Relaxed structures from a DFT study of an ordered monolayer of the sulfonic acid C12H26O3S (R-SO3H → RSO3* + ½ H2, R = dodecyl) on bare NiAl(110)

They can include metastable forms, forms that only their symmetry keeps from distorting, and reference structures, such as a clean host or a free molecule. Many lattices were held, and may come from another functional. Learned potentials proposed many of the starting structures, and made any amorphous part.

A slab (8 Al, 12 C, 25 H, 8 Ni, 3 O and 1 S atoms), relaxed in rev-vdW-DF2 with the first 8 atoms held:
57
Lattice="-2.8575 4.0411 0 -2.8575 -4.0411 0 0 0 42" pbc="T T F"
Ni -2.857 -2.02 1
Al -4.286 0 1
Al -1.429 0 1
Ni -2.857 2.021 1
Al -1.429 -2.021 3.021
Ni -2.857 0 3.021
Ni 0 0 3.021
Al -1.429 2.021 3.021
Al -4.286 -0.004 5.014
Al -1.429 -0.004 5.018
Ni -2.859 2.017 5.045
Ni -2.856 -2.025 5.114
Ni -2.862 0.001 6.895
Ni -2.853 4.016 6.893
Al -4.273 2.007 7.379
Al -1.442 2.003 7.366
O -4.094 -2.033 9.276
O -1.625 -2.004 9.294
S -2.868 -1.826 10.129
H -5.501 -0.037 10.709
O -2.883 -0.575 10.846
C -2.884 -3.174 11.293
H -1.075 0.791 11.628
H -3.752 1.261 12.017
C -4.761 1.115 12.434
H -4.642 -1.006 12.868
H -2.181 -1.997 12.962
C -4.736 -0.053 13.422
H -2.627 0.04 13.844
H -2.841 3.937 13.969
C -3.579 0.07 14.411
H -3.608 1.065 14.896
H -3.632 -2.012 15.015
C -3.567 -1.012 15.489
H -1.426 -1.127 15.755
H -4.476 -0.916 16.117
C -2.325 -0.952 16.378
H -2.212 0.072 16.782
H -2.541 -2.967 17.141
C -2.347 -1.949 17.534
H -3.074 1.764 17.689
H -3.199 -1.715 18.203
C -3.909 2.079 18.345
H -0.804 -0.933 18.668
H -4.282 0.149 19.246
C -3.973 1.164 19.567
H -1.878 0.638 19.666
H -1.91 -2.518 20.249
C -2.652 1.069 20.329
H -2.298 2.088 20.582
H -3.128 -0.772 21.352
C -2.749 0.236 21.607
H -0.651 -0.352 21.696
C -1.415 0.112 22.342
H -3.506 0.687 22.275
H -1.035 1.102 22.646
H -1.507 -0.504 23.25

A slab (8 Al, 12 C, 25 H, 8 Ni, 3 O and 1 S atoms), relaxed in rev-vdW-DF2 with the first 8 atoms held:
57
Lattice="-2.8575 4.0411 0 -2.8575 -4.0411 0 0 0 42" pbc="T T F"
Ni -2.857 -2.02 1
Al -4.286 0 1
Al -1.429 0 1
Ni -2.857 2.021 1
Al -1.429 -2.021 3.021
Ni -2.857 0 3.021
Ni 0 0 3.021
Al -1.429 2.021 3.021
Al -4.285 -0.003 5.022
Al -1.43 -0.002 5.011
Ni -2.86 2.019 5.045
Ni -2.856 -2.024 5.112
Ni -2.846 0.005 6.897
Ni -2.871 4.018 6.892
Al -1.442 2.015 7.348
Al -4.276 2.001 7.396
O -4.104 -1.964 9.243
O -1.642 -2.033 9.319
S -2.898 -1.984 10.154
H -5.503 -0.252 10.36
C -3.033 -3.514 11.039
O -2.912 -0.884 11.086
H -1.262 0.379 11.134
H -4.127 0.682 12.294
C -5.209 0.522 12.402
H -2.338 2.4 12.386
H -2.753 -2.699 13.02
C -2.615 3.216 13.08
H -0.844 -0.937 13.26
H -3.625 -0.909 14.197
H -1.897 0.876 14.339
C -4.711 -1.004 14.39
C -2.143 1.691 15.049
H -4.97 -0.186 15.089
H -3.231 1.602 15.237
H -3.155 -2.48 16.173
H -1.422 -0.692 16.281
C -1.386 1.468 16.356
C -1.685 0.114 16.994
H -1.64 2.276 17.071
H -2.776 0.022 17.16
H -5.576 -0.032 18.152
H -3.859 1.764 18.244
C -0.953 -0.117 18.315
C -1.273 -1.467 18.949
H -1.214 0.693 19.024
H -2.368 -1.55 19.093
H -2.332 2.408 20.145
H -3.5 0.183 20.234
C -3.428 2.341 20.286
C -3.777 1 20.927
H -0.835 -0.884 20.985
H -4.874 0.933 21.048
H -2 0.841 22.185
C -3.098 0.785 22.279
H -3.349 -0.198 22.709
H -3.407 1.558 23.002

A slab (8 Al, 12 C, 25 H, 8 Ni, 3 O and 1 S atoms), relaxed in rev-vdW-DF2 with the first 8 atoms held:
57
Lattice="-2.8575 4.0411 0 -2.8575 -4.0411 0 0 0 42" pbc="T T F"
Ni -2.857 -2.02 1
Al -4.286 0 1
Al -1.429 0 1
Ni -2.857 2.021 1
Al -1.429 -2.021 3.021
Ni -2.857 0 3.021
Ni 0 0 3.021
Al -1.429 2.021 3.021
Ni -2.857 -2.024 5.047
Al -4.287 -0.004 5.014
Al -1.429 -0.004 5.016
Ni -2.859 2.016 5.114
Ni -2.857 -4.038 6.893
Ni -2.86 -0.024 6.891
Al -1.445 -2.034 7.371
Al -1.417 2.004 7.361
O -4.094 2.029 9.282
O -1.625 2.023 9.269
S -2.854 2.223 10.118
H -3.055 -0.028 10.703
O -2.849 3.478 10.829
C -2.83 0.882 11.287
H -1.784 0.819 11.63
H -1.972 -2.779 11.993
C -3.823 1.121 12.419
H -3.963 -0.998 12.839
H -3.556 2.051 12.95
C -3.849 -0.052 13.399
H -2.88 -0.121 13.932
H -0.234 0.115 13.85
C -4.991 0.076 14.406
H -4.912 1.044 14.937
H -2.212 2.008 14.9
C -2.183 2.982 15.427
H -1.456 -0.948 15.778
H -4.103 -1.066 16.017
C -3.378 3.083 16.373
H -0.493 0.017 16.898
H -3.464 0.979 16.879
C -3.439 1.956 17.4
H -2.716 -1.977 17.744
H -2.506 1.954 17.997
C -1.781 -1.977 18.341
H -1.755 -0.995 18.853
H -4.742 -0.033 18.873
C -4.701 0.949 19.382
H -1.114 1.104 19.745
H -3.761 0.945 19.968
C -3.032 -2.958 20.334
H -2.979 -1.979 20.848
H -3.18 3.032 20.863
C -0.257 -0.032 21.377
H -2.393 0.171 21.772
H -5.03 -0.059 21.957
C -1.441 0.136 22.328
H -1.359 1.077 22.898
H -1.506 -0.693 23.051

A slab (20 Al, 24 C, 50 H, 20 Ni, 6 O and 2 S atoms), relaxed in rev-vdW-DF2 with the first 20 atoms held:
122
Lattice="2.8575 8.0821 0 -5.7149 4.0411 0 0 0 42" pbc="T T F"
Ni -2.857 2.021 1
Ni 0 2.021 1
Al -4.286 4.041 1
Al -1.429 4.041 1
Al 1.429 4.041 1
Ni -2.857 6.062 1
Ni 0 6.062 1
Al -1.429 8.082 1
Al 1.429 8.082 1
Ni -2.858 10.103 1
Ni 0 0 3.021
Al -1.429 2.021 3.021
Ni -2.857 4.041 3.021
Ni 0 4.041 3.021
Al -4.286 6.062 3.021
Al -1.429 6.062 3.021
Al 1.429 6.062 3.021
Ni -2.857 8.082 3.021
Ni 0 8.082 3.021
Al -1.429 10.103 3.021
Al -4.291 4.039 5.019
Al -1.428 4.044 5.031
Ni -0.004 6.06 5.006
Al -4.283 8.085 5.027
Al -1.43 8.079 5.022
Al 1.43 8.078 5.03
Ni -2.852 10.102 5.014
Ni 0.006 2.022 5.089
Ni -2.856 6.067 5.112
Ni -0.008 10.098 5.115
Ni -2.88 4.047 6.898
Ni 0.002 4.066 6.912
Ni -0.028 8.046 6.907
Ni -2.834 8.089 6.912
Ni -2.834 12.095 6.92
Al 1.432 6.06 7.188
Al -1.412 2.008 7.264
Al -4.307 6.063 7.364
Al -1.449 10.087 7.446
Al -1.414 6.045 7.472
O -1.473 2.057 9.147
O -4.219 6.192 9.279
O -1.069 10.101 9.341
O -1.776 6.045 9.389
H 0.209 7.623 9.826
S -2.63 1.873 10.092
S -3.009 6.582 10.093
O -2.928 7.99 10.401
H 2.5 8.037 10.63
C 0.355 8.288 10.694
O -2.537 2.765 11.217
H -3.552 4.668 11.327
C 1.701 8.083 11.392
H -0.508 8.179 11.372
H -1.093 5.113 11.633
C -3.165 5.655 11.612
H 1.546 5.926 11.619
H -0.942 0.875 12.035
H -3.932 6.207 12.184
H -1.846 10.684 12.243
C -1.83 5.528 12.342
C 1.72 6.816 12.252
H -1.467 6.526 12.648
H 0.893 6.858 12.986
C -2.662 10.712 12.985
H 0.122 3.969 13.193
H -2.448 3.68 13.273
H -2.799 8.575 13.275
C -1.911 4.597 13.558
H -2.484 11.618 13.602
H -0.422 9.214 13.754
C -2.57 9.476 13.878
C -0.516 4.219 14.064
H -2.496 5.07 14.369
H -0.87 2.132 14.502
H -0.037 5.095 14.542
C -1.199 9.317 14.538
H -3.349 9.523 14.664
H -4.097 6.728 14.802
C -0.507 3.035 15.033
H -1.404 7.204 14.969
H -0.947 10.249 15.085
H 1.011 7.768 15.345
C -1.12 8.133 15.502
C 0.878 2.766 15.624
H -1.23 3.212 15.853
H -4.944 4.658 15.861
C 0.258 7.947 16.139
H 1.192 3.645 16.219
H -1.878 8.263 16.299
H -2.595 5.458 16.492
C -4.761 5.55 16.493
H 0.563 8.89 16.633
H -0.031 5.868 16.66
H -3.289 10.445 16.977
H 0.132 1.524 17.234
C -3.425 5.393 17.221
C 0.302 6.802 17.152
H -3.451 3.232 17.311
C 1.679 6.576 17.778
H -3.28 6.249 17.911
H -1.139 4.02 17.98
C -3.302 4.085 18.004
H -0.437 6.996 17.955
H 1.366 4.488 18.228
H 2.004 7.496 18.301
H -1.872 9.025 18.596
C -1.959 3.926 18.718
H -4.123 4.019 18.743
H -1.97 1.765 18.753
C 1.704 5.399 18.756
H 0.37 2.494 19.411
H -1.819 4.764 19.429
C -2.636 9.19 19.374
C -1.812 2.599 19.464
H 0.961 5.574 19.556
H -2.643 8.305 20.031
H -2.308 10.052 19.977
C -0.452 2.441 20.145
H -2.617 2.511 20.216
H -0.371 1.477 20.671
H -0.284 3.242 20.884

A slab (20 Al, 24 C, 50 H, 20 Ni, 6 O and 2 S atoms), relaxed in rev-vdW-DF2 with the first 20 atoms held:
122
Lattice="2.8575 8.0821 0 -5.7149 4.0411 0 0 0 42" pbc="T T F"
Ni -2.857 2.021 1
Ni 0 2.021 1
Al -4.286 4.041 1
Al -1.429 4.041 1
Al 1.429 4.041 1
Ni -2.857 6.062 1
Ni 0 6.062 1
Al -1.429 8.082 1
Al 1.429 8.082 1
Ni -2.858 10.103 1
Ni 0 0 3.021
Al -1.429 2.021 3.021
Ni -2.857 4.041 3.021
Ni 0 4.041 3.021
Al -4.286 6.062 3.021
Al -1.429 6.062 3.021
Al 1.429 6.062 3.021
Ni -2.857 8.082 3.021
Ni 0 8.082 3.021
Al -1.429 10.103 3.021
Al -4.286 4.046 5.041
Al -1.424 4.053 4.992
Ni 0.013 6.072 4.993
Al 1.425 8.084 4.992
Ni -2.846 2.029 5.062
Ni -0.015 2.027 5.101
Ni -2.871 6.079 5.082
Al -4.276 8.091 5.056
Al -1.441 8.094 5.055
Ni -2.86 10.096 5.158
Ni -0.034 4.036 6.9
Ni -2.79 4.068 6.91
Ni 0.055 8.117 6.906
Ni 2.784 8.077 6.892
Ni -2.87 8.078 7.001
Al -1.37 6.062 7.131
Al -4.305 6.004 7.294
Al -1.363 10.195 7.281
Al 1.345 6.1 7.383
Al -1.444 2.041 7.467
O -2.725 7.892 9.061
O -4.495 5.886 9.199
O -1.552 10.048 9.261
O -1.216 2.08 9.436
O 1.723 5.929 9.457
S -2.727 9.217 9.7
S 0.102 2.158 10.152
H 2.523 8.023 10.788
O 0.29 3.379 10.904
H -1.377 7.106 10.917
H -3.67 3.847 10.975
C 0.151 0.79 11.296
H -0.372 8.505 11.316
C -2.508 8.874 11.43
C -1.288 7.961 11.61
C -4.118 4.527 11.72
H -3.511 5.45 11.692
H -3.453 8.385 11.722
H -2.412 9.839 11.95
H -0.476 1.116 12.143
H -0.116 5.632 12.444
H -2.653 2.349 12.648
H 0.946 6.966 12.918
C -1.166 7.43 13.039
H -1.868 3.845 13.148
C -4.039 3.926 13.128
C 0.001 6.449 13.183
H -2.107 6.919 13.322
H -2.025 11.311 13.301
C -2.726 3.183 13.375
H -1.045 8.267 13.754
H -4.172 4.728 13.879
H 1.15 4.048 14.026
H 1.378 8.949 14.282
H -3.49 9.419 14.485
C 0.116 5.864 14.59
H -0.475 2.252 14.741
C -2.608 2.636 14.797
C 1.272 4.877 14.752
H -0.833 5.358 14.855
C -1.408 1.711 14.998
H -0.677 10.169 15.057
H 0.232 6.686 15.324
H -2.552 3.479 15.514
H -3.28 6.532 15.638
H 2.62 7.429 15.882
H -2.223 7.874 16.091
C 1.381 4.31 16.168
C -1.307 1.151 16.416
H 0.43 3.808 16.435
H -4.908 4.73 16.363
C -3.175 7.372 16.355
C -0.144 0.178 16.609
H 0.6 8.724 16.674
H 1.49 5.145 16.886
H -1.212 1.987 17.136
H -1.981 5.016 17.277
H -1.835 9.929 17.486
H -0.955 6.386 17.712
C -3.075 6.818 17.777
H -3.658 3.194 17.974
C -1.897 5.867 17.982
H -4.018 6.298 18.037
C -2.916 11.728 18.024
C -1.75 10.759 18.217
H 1.848 7.173 18.27
H -2.99 7.661 18.49
H 0.03 0.435 18.752
H -0.627 3.542 18.934
H -0.517 8.399 19.107
H 0.362 4.945 19.394
C -1.786 5.331 19.411
H -2.378 1.687 19.644
C -0.581 4.413 19.61
C -1.664 10.181 19.63
H -2.716 4.791 19.669
C -0.473 9.241 19.818
H -2.604 9.646 19.862
H -1.724 6.184 20.112
H -1.601 11.011 20.359
H -0.522 4.034 20.643
H -0.442 8.82 20.835

A slab (20 Al, 24 C, 50 H, 20 Ni, 6 O and 2 S atoms), relaxed in rev-vdW-DF2 with the first 20 atoms held:
122
Lattice="-8.5724 8.0821 0 -2.8575 -4.0411 0 0 0 42" pbc="T T F"
Ni -2.857 -2.02 1
Al -4.286 0 1
Al -1.429 0 1
Ni -8.572 2.021 1
Ni -5.715 2.021 1
Ni -2.858 2.021 1
Al -10.001 4.041 1
Al -7.144 4.041 1
Al -4.286 4.041 1
Ni -8.572 6.062 1
Al -4.286 -2.021 3.021
Al -1.429 -2.021 3.021
Ni -5.715 0 3.021
Ni -2.857 0 3.021
Ni 0 0 3.021
Al -7.144 2.021 3.021
Al -4.286 2.021 3.021
Ni -8.572 4.041 3.021
Ni -5.715 4.041 3.021
Al -7.144 6.062 3.021
Ni -2.863 -2.023 5.026
Al -4.299 -0.009 5.045
Al -1.437 -0.002 5.013
Ni -8.575 2.029 5.032
Ni -5.706 2.019 5.026
Al -7.123 4.045 5.016
Al -4.296 4.044 5.022
Ni -2.865 2.013 5.132
Al -9.99 4.054 5.062
Ni -8.565 6.073 5.147
Ni -5.761 -0.016 6.92
Ni -2.851 -0.027 6.911
Ni -0.055 0.034 6.904
Ni -8.483 4.072 6.913
Ni -5.706 4.054 6.944
Al -7.132 2.026 7.181
Al -4.294 -2.008 7.42
Al -1.447 -2.027 7.385
Al -4.345 1.995 7.358
Al -7.068 6.135 7.352
O -4.628 -2.03 9.339
O -4.227 1.873 9.282
O -9.7 5.914 9.273
O -7.279 6.303 9.264
S -8.41 5.653 10.019
S -2.993 1.573 10.098
O -8.175 4.264 10.329
O -2.93 0.213 10.582
H -5.872 0.556 10.565
H -3.002 -3.573 10.823
H -4.662 4.026 10.894
C -6.493 0.016 11.299
C -3.105 2.646 11.513
C -8.638 6.502 11.575
C -11.224 3.955 11.71
H -10.136 4.103 11.785
H -9.696 6.284 11.778
H -4.933 -1.377 11.906
H -6.383 2.773 11.981
H -3.741 2.082 12.219
H -8.007 2.206 12.335
H -8.025 5.923 12.282
H -3.031 -1.519 12.645
C -6.463 0.712 12.663
C -6.96 2.153 12.692
H -1.605 0.362 12.779
C -0.52 0.399 12.977
H -5.425 0.685 13.053
H -7.06 0.115 13.384
C -3 -2.248 13.478
H -6.702 4.804 13.549
H -1.953 -2.252 13.84
H -0.341 -0.32 13.799
H -8.351 4.274 13.93
C -6.85 2.725 14.106
H -4.962 -1.743 14.233
C -7.292 4.177 14.246
H -3.481 0.335 14.354
H -5.799 2.636 14.45
C -3.92 -1.771 14.604
H -7.441 2.096 14.801
H -9.911 2.764 15.104
C -3.561 -0.402 15.177
H -3.918 -2.518 15.42
H -2.555 -0.446 15.639
H -8.667 6.232 15.554
H -5.571 0.179 15.718
C -7.131 4.716 15.667
C -7.595 6.162 15.827
H -6.067 4.633 15.969
H -4.085 2.197 16.059
C -4.578 0.093 16.204
H -7.694 4.071 16.37
H -10.248 4.763 16.67
C -4.219 1.431 16.847
H -4.697 -0.669 16.997
H -0.406 0.103 17.141
C -7.401 6.713 17.238
H -6.239 2.022 17.33
H -3.236 1.343 17.351
C -10.76 4.105 17.402
H -9.184 2.623 17.504
H -4.749 4.01 17.793
C -5.267 1.908 17.851
H -7.921 6.058 17.964
H -2.04 -1.31 18.235
C -4.913 3.219 18.549
H -5.425 1.123 18.614
H -3.612 -1.956 18.759
C -10.567 4.667 18.811
C -2.527 -1.991 18.955
H -6.94 3.806 19.002
H -3.948 3.102 19.08
H -9.492 4.638 19.07
C -5.982 3.679 19.541
H -11.072 4.004 19.538
H -8.33 1.759 19.553
H -2.358 -1.589 19.966
H -6.155 2.878 20.281
C -5.624 4.974 20.265
H -7.549 0.816 20.84
H -6.415 5.278 20.969

A slab (20 Al, 24 C, 50 H, 20 Ni, 6 O and 2 S atoms), relaxed in rev-vdW-DF2 with the first 20 atoms held:
122
Lattice="-8.5724 8.0821 0 -2.8575 -4.0411 0 0 0 42" pbc="T T F"
Ni -2.857 -2.02 1
Al -4.286 0 1
Al -1.429 0 1
Ni -8.572 2.021 1
Ni -5.715 2.021 1
Ni -2.858 2.021 1
Al -10.001 4.041 1
Al -7.144 4.041 1
Al -4.286 4.041 1
Ni -8.572 6.062 1
Al -4.286 -2.021 3.021
Al -1.429 -2.021 3.021
Ni -5.715 0 3.021
Ni -2.857 0 3.021
Ni 0 0 3.021
Al -7.144 2.021 3.021
Al -4.286 2.021 3.021
Ni -8.572 4.041 3.021
Ni -5.715 4.041 3.021
Al -7.144 6.062 3.021
Al -4.289 -0.002 5.023
Al -1.435 0.002 5.048
Ni -8.552 2.018 5.029
Ni -2.861 2.02 5.03
Al -9.995 4.033 5.018
Al -7.144 4.041 5.025
Al -4.284 4.034 5.047
Ni -8.587 6.057 5.027
Ni -2.868 -2.02 5.137
Ni -5.708 2.015 5.138
Ni -5.692 -0.033 6.925
Ni -2.896 0.026 6.923
Ni -11.399 4.034 6.903
Ni -8.571 4.025 6.923
Ni -5.734 4.022 6.916
Al -7.141 6.047 7.161
Al -9.959 6.07 7.31
Al -4.297 -2.041 7.429
Al -7.184 1.984 7.369
Al -4.284 2.022 7.473
O -1.498 -1.973 9.202
O -3.963 -2.041 9.339
O -7.066 2.028 9.261
O -4.604 2.126 9.38
H -8.304 7.708 9.92
S -2.681 -2.104 10.134
S -5.883 2.167 10.191
H -5.719 -0.139 10.449
C -11.164 4.336 10.799
O -5.977 3.329 11.039
H -9.019 4.254 11.118
O -2.627 -1.131 11.192
C -5.906 0.681 11.165
H -0.689 0.151 11.332
H -6.948 0.595 11.518
H -7.072 6.008 11.582
C -9.95 4.137 11.702
H -3.878 0.845 11.888
H -4.887 -1.456 12.346
C -4.89 0.701 12.302
C -9.986 2.754 12.359
H -9.946 4.916 12.486
H -7.881 2.673 12.851
H -8.102 6.662 12.871
H -5.098 1.55 12.977
C -4.935 -0.623 13.071
C -8.854 2.566 13.368
H -6.023 4.442 13.356
H -2.836 -0.54 13.547
H -5.906 -0.724 13.592
H -3.667 -2.917 13.844
C -3.783 -0.771 14.065
H -8.89 3.386 14.112
C -6.05 5.264 14.096
H -6.8 1.148 14.567
H -7.022 5.169 14.622
C -3.693 -2.173 14.666
H -3.884 -0.022 14.876
H -10.122 5.887 14.967
C -7.767 1.049 15.098
H -4.962 2.926 15.108
H -1.755 1.644 15.242
H -8.126 7.592 15.412
C -2.47 -2.371 15.56
H -7.787 1.879 15.83
C -4.939 3.756 15.842
H -5.669 -0.367 16.195
C -10.983 4.326 16.204
H -2.465 -1.597 16.354
H -5.884 3.671 16.417
H -8.841 4.251 16.526
C -6.603 -0.47 16.778
H -0.479 0.117 16.787
H -3.759 1.409 16.765
C -9.772 4.124 17.114
H -6.918 6.001 17.051
H -6.585 0.355 17.516
C -3.73 2.229 17.51
H -4.447 -1.817 17.809
C -9.761 2.764 17.812
H -9.752 4.926 17.878
H -4.654 2.12 18.112
H -7.625 2.666 18.158
H -2.402 -0.103 18.289
C -2.505 2.052 18.408
H -7.838 6.687 18.393
C -8.563 2.57 18.74
H -5.76 4.449 18.736
C -2.418 0.679 19.073
H -5.363 -1.205 19.189
H -3.119 -3.329 19.406
H -8.541 3.391 19.482
C -5.708 5.27 19.475
H -3.337 0.496 19.661
H -6.408 1.106 19.786
C -1.191 0.534 19.973
H -6.63 5.189 20.08
H -1.125 -0.473 20.416
C -7.342 1.04 20.371
H -4.078 -2.778 20.799
H -4.494 4.101 20.875
H -7.295 1.819 21.15
